DFT results

At the HSE06 on r2SCAN geometries level, an In atom (neighbours O at 2.02, 2.04, 2.12 and 2.13 Å; nearest metal Ga at 3.17 Å; 2.48 Å from the defect) at an O vacancy (charge +2; the missing O was bonded to 1 In, 2 Ga and 1 Zn; nearest metals Ga at 1.9 Å, Ga at 2.0 Å, Zn at 2.1 Å, In at 2.5 Å and Zn at 3.7 Å) in low-density a-InGaZnO₄ model with ρ = 5.24 g·cm⁻³ (remark: such values missed their lab check, which had only other elements; a learned potential made the glass; includes a lasting rearrangement of the glass) shows a ¹¹⁵In quadrupole coupling C_Q (eQV_zz/h) of -347 MHz and an EFG tensor asymmetry of 0.26.

At the LAK on r2SCAN geometries level, an In atom (bonded to 5 O; 3.82 Å from the defect) at an O vacancy (charge +2; the missing O was bonded to 3 In and 2 Zn; nearest metals In at 2.0 Å, In at 2.4 Å, Zn at 2.5 Å, Zn at 2.7 Å and In at 2.7 Å) in amorphous InZnO_x (In/Zn = 1/1) (remark: such values missed their lab check, which had only other elements; a learned potential made the glass) shows a ¹¹⁵In quadrupole coupling C_Q (eQV_zz/h) of -440 MHz.

According to DFT-r2SCAN, an In atom (bonded to 6 O at 2.11 to 2.35 Å) (the 3rd highest in coupling of 3 such) in amorphous InGaZnO_x (In/Ga/Zn molar ratio 5/1/3) (defect-free, quenched sample 1) (remark: such values missed their lab check, which had only other elements; a learned potential made the glass; the sign means little, as η is near 1) has a ¹¹⁵In quadrupole coupling C_Q (eQV_zz/h) of -189 MHz and an EFG tensor asymmetry of 0.90.

According to DFT-r2SCAN, an In atom (bonded to 6 O; 3.43 Å from the defect) at an O vacancy (charge +2; the missing O was bonded to 3 In; nearest metals In at 2.2 Å, In at 2.2 Å, In at 2.7 Å, In at 3.4 Å and In at 3.6 Å) in amorphous In-Ga-Zn oxide (In:Ga:Zn = 3:1:1) (remark: such values missed their lab check, which had only other elements; a learned potential made the glass; includes a lasting rearrangement of the glass) has a ¹¹⁵In quadrupole coupling C_Q (eQV_zz/h) of 167 MHz and an EFG tensor asymmetry of 0.81.